DFT results

CdZn3SnO6 [R3m, #160], neutral cadmium-on-zinc antisite (Cd_Zn) (site 3 of 3), relative to the pure elements, supercell of 33 atoms; r2SCAN+D3(BJ); energy of formation 0.4 eV
In12GaSn3 [P4/mmm], neutral Ga interstitial, 32-atom cell, from the pure elements; DFT (LDA) (remark: doubtful: it includes the strain energy of another functional's geometry); energy of formation 0.1 eV
MgPb6S7 [P-1, #2], neutral vacant sulfur site (Va_S) (site 2 of 4), relative to the pure elements, supercell of 28 atoms; OFR2 (remark: doubtful: it includes the strain energy of another functional's geometry); energy of formation 2.4 eV
Ta2NbMoSe8 [P-6m2, #187], neutral molybdenum-on-tantalum antisite (Mo_Ta), relative to the pure elements, supercell of 36 atoms; rVV10; energy of formation 0.4 eV
Hf5IrGa2 [Fmmm, #69], neutral vacant hafnium site (Va_Hf) (6-fold site), relative to the pure elements, supercell of 32 atoms; SOGGA (remark: doubtful: it includes the strain energy of another functional's geometry); energy of formation 3.1 eV
Cd4Zn3Te7 [Imm2], neutral Cu interstitial, 28-atom cell, from the pure elements; DFT-r2SCAN (remark: doubtful); energy of formation 2.1 eV
ScNb2B6 [P-31m, #162], neutral vacant boron site (Va_B), relative to the pure elements, supercell of 54 atoms; DFT-HSE06 (remark: doubtful: it includes the strain energy of another functional's geometry); energy of formation 1.8 eV
Ba3CaGa3 [P63/mmc, #194], neutral vacant calcium site (Va_Ca), relative to the pure elements, supercell of 42 atoms; mBEEF (remark: doubtful: it includes the strain energy of another functional's geometry); energy of formation 0.1 eV